Calculations on the reaction O-InMe(dmp)* + H2O → O-In(OH)(dmp)* + CH4 (co-reactant's ligand exchange; following O-H* + InMe2(dmp) → O-InMe(dmp)* + CH4; the grafted In is bonded to one O and one OH of the surface; dmp = 3-dimethylaminopropyl) on hydroxylated wz-ZnO(0001) with 5.6 bridging OH per nm² (periodic surface cell, 1.08 nm²) with rev-vdW-DF2//r2SCAN+rVV10 (remark: not checked against measurements; other bonds change too; the polar slab has an unscreened field; the reference surface relaxed to a lower form) yield a reaction energy (from the separated reactants to the separated products) of -0.58 eV, a reaction energy (from the separated reactants to the adsorbed products, before desorption) of -0.57 eV and a desorption energy of the gaseous product of 0.00 eV.
Calculations on an O atom (bonded to 2 In and 1 Ga; 3.39 Å from the defect) at interstitial H (charge -1; as H on metal; nearest metals In at 1.8 Å, In at 2.0 Å, Ga at 3.1 Å, Ga at 3.5 Å and Ga at 3.7 Å) in a-InGaO (In:Ga = 1:1) with HSE06 on r2SCAN geometries (remark: such values missed their lab check; a learned potential made the glass; usually not the lowest form at this charge) yield a quadrupole coupling C_Q of ¹⁷O of 5.72 MHz.
Calculations on the recoil ejection of N from the surface of initially clean TiN(100) in which N is replaced by 3 Cl, 2.8 per square nanometre (11.79 eV N recoil perpendicular to and away from the surface, site 2.65 Å below the outermost atom, 4 N–Ti surface bonds, cell area 0.71 nm², 0 K, one run) with r2SCAN molecular dynamics yield a rise of the N (at 66.49 fs) of 3.51 Å, a rise of the N (at 122 fs) of 4.00 Å, a rise of the N (at 144.46 fs) of 4.52 Å, a rise of the N (at 160.36 fs) of 5.05 Å and a rise of the N (at 174.63 fs) of 5.57 Å.
With r2SCAN-D4/SMD//B3LYP-D4, we obtain for the acidic hydrolysis of Ge(OH)3-OSiH3 (model cluster for the oxide of SiGe) at its Ge–O bond using H3O⁺ in aqueous medium (no further explicit waters, etchant at 1 mol/L, associative path) (remark: this method missed its lab check; the change with temperature is unreliable; with so few waters the barrier may be far off) a log10 of the Eyring rate per bond in s⁻¹ (80 °C, 1 mol/L of etchant) of 3.9 and a log10 of the Eyring rate per bond in s⁻¹ (160 °C, 1 mol/L of etchant) of 4.3.
Calculations on the reaction Ir(MeCp)(cod)* + O* → Ir(MeCp)* + cyclo[CH(O)CH2CH2CHCHCH2CH2CH]* on Ir(100) (cod: 1,5-cyclooctadiene) with harmonic transition-state theory on rev-vdW-DF2 (remark: this method missed its lab check on barriers; the path may rise further; only an estimate, as no saddle converged; further bonds break past the saddle) yield a log10 of the forward rate constant in s⁻¹ (200 °C, per site at unit coverages) of -9.8, a log10 of the forward rate constant in s⁻¹ (300 °C, per site at unit coverages) of -5.6, a log10 of the forward rate constant in s⁻¹ (400 °C, per site at unit coverages) of -2.6 and a log10 of the backward rate constant in s⁻¹ (300 °C, per site at unit coverages) of -31.2.
Calculations on the etch step (*O)SiF3 + HF(g) + HF(g) → *OH + HF(g) + SiF4(g) (HF breaking the last Si-O back bond, with a second HF as the proton's relay; once the site has reacted with 2 HF) on low-cristobalite SiO2(101) with 4.9 NH2 per square nanometre (supercell cross-section 1.63 nm²) with HSE06-D3(BJ)//r2SCAN+rVV10 (remark: not checked against measurements; a better way to the gas may need less; the surface is metastable, as it has a lower form) yield a desorption energy of both gaseous products of 1.01 eV.
Calculations on N adsorbed on Al-terminated Al3Ti(110) (1.4 N atoms per nm², energetically preferred site) with RPBE on rescaled rev-vdW-DF2 geometries (remark: the same calculation in rev-vdW-DF2 missed its lab check on pure metals) yield an adsorption energy (N taken from gaseous NH3 minus 3/2 H2, negative if exothermic) of -0.11 eV.
Calculations on the band of the C-C stretch of CH bonded to two C and Ru (the lower in wavenumber of 2 such; one mode per cell) at the reacting site after the step RuCp2 → Ru(C5H5)* + C5H5* on bare Cu(111) surface (supercell cross-section 0.9 nm²) with rev-vdW-DF2 (remark: not checked against measurements; the product may have lower forms) yield an infrared intensity (per cell, field normal to the surface) of 8.6 km/mol.
Calculations on an H atom (neighbours Ga at 1.64 Å (which has 4 O), Zn at 1.78 Å (4 O); nearest O at 2.44 and 2.47 Å) at an O vacancy holding one H (charge 0; as H on metal; the missing O was bonded to 1 Ga and 3 Zn; nearest metals Zn at 1.5 Å, Ga at 2.0 Å, Zn at 2.5 Å, Ga at 3.1 Å and Zn at 3.1 Å) in amorphous 1:3:6 indium-gallium-zinc oxide with r²SCAN (remark: a learned potential made the glass; this form is never the stable one in HSE06) yield a net s spin on the atom (in its PAW sphere) of 0.004 electrons.
Calculations on a free-standing 0.47 nm diameter [100] nanowire of Os2Al3 (I4/mmm) (4 atoms per repeat, as Al2Os2) with PBEsol on rescaled r2SCAN geometries (remark: this method missed its lab check on elements' work functions; the relaxation wasn't fully converged) yield a work function of 4.00 eV.
Calculations on the decomposition of surface-bound HCOOH to surface-bound HCOO and H on Mo(110) with 2.7 coadsorbed N(CH3)2 per nm² (cell cross-section 1.12 nm^2) with RPBE//rev-vdW-DF2 yield an activation barrier from the adsorbed reactant of 0.37 eV, a reverse activation barrier from the separately adsorbed products of 1.78 eV and an energy of the transition state less that on the clean surface, both relative to the gas of 0.01 eV.
Calculations on Mn-doped stepped Ru(10-15) (one dopant atom on the Ru site 0.8 Å below the surface) with rev-vdW-DF2 (remark: this method missed its lab check on pure metals; its moment differs between functionals, so its structure may too) yield a substitution energy (Mn taken from a free Mn atom, Ru returned to solid Ru) of -4.15 eV and a segregation energy (from the like site 3.9 Å deep, negative if this site is favored) of -0.25 eV.